- monoclinic Lu2HgO4 [C2/m]: r²SCAN electrons per atom (filled shells, O 2p) 5.0, band centre from the valence band top (filled shells, O 2p) -2.05 eV
- Mn5GeB2 [I4/mcm]: r²SCAN magnetic moment 1.33 μB per atom
- triclinic BaSb2F12 [P-1]: r2SCAN+rVV10 hole mass (at 18° from a) 12 m_e, hole mass (at 22° from the normal to the ac plane) 31 m_e
- monoclinic Cs3ZrF7 [Cm]: r2SCAN shifted to the HSE06 gap refractive index at long wavelengths 1.50, electronic permittivity 2.24, refractive index at 589 nm 1.51, birefringence at long wavelengths 0.008, birefringence at 589 nm 0.008, Abbe number 79; vs measured: Cs3ZrF7 (face-centered cubic, Fm-3m): refractive index = 1.47 (stoichiometric composition)